Formula; Case; Functional; Remark; Result
InAs (space group F-43m) doped with 2.8×10²⁰ cm⁻³ Tl occupying 1.56% of the In sublattice; neutral dopants in a periodic supercell, lattice constants fixed at the undoped r2SCAN+rVV10 values, without SOC; r2SCAN; not checked against measurements; dopant scattering potential for electrons (rms matrix element times cell volume, between states 0.45 Å⁻¹ apart and 1.25 eV from the band edge) 55 eV Å³
Se-doped 2H-MoTe2 (P63/mmc) with 1% of Te sites substituted (2.6×10²⁰ cm⁻³); non-SOC calculation, bulk layered phase, ordered array of charge-neutral dopants, undoped lattice constants from r2SCAN+rVV10; r²SCAN on r²SCAN+rVV10 geometries; not checked against measurements; dopant scattering potential for electrons (rms matrix element times cell volume, between states 0.71 Å⁻¹ apart and 0.00 eV from the band edge) 13 eV Å³
InGaZnO4:Hf (R3m) at a doping concentration of 4.9×10²⁰ cm⁻³ (4% of Zn replaced); crystalline, separate Ga and Zn layers, periodic dopants (q = 0), undoped r2SCAN cell, w/o SOC; LAK on r²SCAN geometries; not checked against measurements; dopant scattering potential for electrons (rms matrix element times cell volume, between states 0.50 Å⁻¹ apart and 0.80 eV from the band edge) 67 eV Å³
Zn2SnO4 (P4122) with Sb on 6.25% of the Zn sites (1.5×10²¹ cm⁻³); periodic array of neutral dopants, site beside 4 O, at the undoped r2SCAN lattice, site symmetry 2, no spin-orbit coupling; r2SCAN; not checked against measurements; dopant scattering potential for electrons (rms matrix element times cell volume, between states 0.81 Å⁻¹ apart and 1.69 eV from the band edge) 150 eV Å³
InP:Al (F-43m, [Al] = 1.2×10²¹ cm⁻³, 6.25% of the In sublattice); neutral dopants in a periodic supercell, lattice constants fixed at the undoped r2SCAN+rVV10 values, without SOC; LAK on r²SCAN geometries; not checked against measurements; dopant scattering potential for electrons (rms matrix element times cell volume, between states 1.07 Å⁻¹ apart and 0.81 eV from the band edge) 8 eV Å³
GaN (P63mc) with Ti on 6.25% of the Ga sites (2.7×10²¹ cm⁻³); periodic array of neutral dopants, at the undoped r2SCAN lattice, site symmetry m, no spin-orbit coupling; TASK on r²SCAN geometries; "not checked against measurements; another form is close in energy, and other methods may prefer it; dopant states pin the Fermi level, so the carrier count is an estimate"; dopant scattering potential for electrons (rms matrix element times cell volume, between states 0.61 Å⁻¹ apart and 1.21 eV from the band edge) 37 eV Å³
P63mc ZnO containing 1.2×10²¹ cm⁻³ of Mn_Zn substitutional defects (2.78% of Zn sites); periodically doped with neutral impurities, r2SCAN cell parameters from before doping, excluding SOC; HSE06 on r²SCAN geometries; not checked against measurements; dopant scattering potential for electrons (rms matrix element times cell volume, between states 0.60 Å⁻¹ apart and 1.05 eV from the band edge) 21 eV Å³